When monoclinic Sr3(SeO3)2I2 (C2) is calculated with r2SCAN shifted to the HSE06 gap, the onset of direct absorption at 1 per μm is 5.31 eV, the computed onset above band gap is 0.13 eV, the onset of direct absorption at 10 per μm is 5.41 eV, the direct absorption at 589 nm is 0.00 per μm and the efficiency of an ideal solar cell 0.5 μm thick by direct absorption is 0.0 %.
We ran DFT-r2SCAN on tetragonal ScNiCu2 (I4/mmm) and found that its elastic constant (C11) is 166 GPa, its elastic constant (C12) is 128 GPa, its elastic constant (C13) is 106 GPa, its elastic constant (C33) is 193 GPa, its elastic constant (C44) is 73.8 GPa and its elastic constant (C66) is 11.7 GPa.
We ran DFT-r2SCAN on hexagonal Ru5Si3 (P63/mcm) and found that its mean Bader basin volume (Ru) is 15.4 Å³ and its mean Bader basin volume (Si) is 9.5 Å³.
We ran DFT-r2SCAN on tetragonal Zr5FeRu4 (P4/mmm) and found that its log moment slope with log volume is 2.94 and its hydrostatic bulk modulus is 178 GPa.
We ran r2SCAN+rVV10 shifted to the HSE06 gap on monoclinic TlHgO (C2/m) and found that its computed onset above band gap is 0.69 eV, its onset of direct absorption at 10 per μm is 2.24 eV, its direct absorption at 589 nm is 5.6 per μm and its efficiency of an ideal solar cell 0.5 μm thick by direct absorption is 14.2 %.
We ran r2SCAN shifted to the HSE06 gap on orthorhombic Na2Sb(SO4)F3 (Cmce) and found that its onset of direct absorption at 1 per μm is 6.12 eV, its computed onset above band gap is 0.13 eV, its onset of direct absorption at 10 per μm is 6.18 eV, its direct absorption at 589 nm is 0.00 per μm and its efficiency of an ideal solar cell 0.5 μm thick by direct absorption is 0.0 %.
When orthorhombic LaAgSnSe3 (Cmcm) is calculated with r2SCAN+rVV10, the field gradient Vzz (Sn) is -4.18 ×10²¹ V/m² and the field gradient's asymmetry (Sn) is 0.79.
We ran r2SCAN+rVV10 on orthorhombic Cd(SH)I (Pmn21) and found that its electron density of states mass is 0.28 m_e, its effective density of conduction states at 300 K is 3.7e+18 per cm³, its distance to the next conduction band is 1.83 eV, its hole mass is 0.81 m_e, its hole density of states mass is 1.3 m_e and its effective density of valence states at 300 K is 3.7e+19 per cm³.
When Ba3In8Sn3 (Immm) is calculated with DFT-r2SCAN, the states at the Fermi level is 0.36 per eV per atom.
When tetragonal Ba2NiF6 (I4/mmm) is calculated with r2SCAN+U, the Neel temperature is 76 K, the mean field temperature is 187 K, the Curie Weiss temperature is -193 K, the magnon bandwidth is 48 meV and the fastest magnon speed is 21 km/s. Experiment gives Ba2NiF6 (I4/mmm) a Néel temperature of 93 K.
When orthorhombic In13Bi3 (Amm2) is calculated with DFT-r2SCAN, the computed band gap is 0.00 eV.
When orthorhombic Y5NiIn2 (Pbam) is calculated with DFT-r2SCAN, the formation energy is -0.43 eV per atom.
When Bi2Se2IBr (P3m1) is calculated with DFT-HSE06, the computed band gap is 1.73 eV.
When cubic LiInCr4S8 (F-43m) is calculated with DFT-r2SCAN, the electron density of states mass is 0.19 m_e, the effective density of conduction states at 300 K is 2e+18 per cm³, the distance to the next conduction band of its spin is 0.76 eV, the distance to the conduction bottom of the other spin is 0.39 eV, the hole mass is 4.6 m_e and the hole density of states mass is 11 m_e.
When monoclinic Sr2NiGa2 (C2/m) is calculated with DFT-r2SCAN, the field gradient Vzz (Ni) is 0.83 ×10²¹ V/m², the field gradient's asymmetry (Ni) is 0.81, the quadrupole coupling size (Ni) is 3.27 MHz and the highest NQR line (Ni) is 1.80 MHz.
We ran DFT-r2SCAN on rhombohedral Y2Au3Sn2 (R-3m) and found that its interband ε2 (0.5 eV) is 70, its interband ε2 (0.75 eV) is 40, its interband ε2 (1 eV) is 37, its interband ε2 (1.25 eV) is 32, its interband ε2 (1.5 eV) is 28 and its interband ε2 (2 eV) is 25.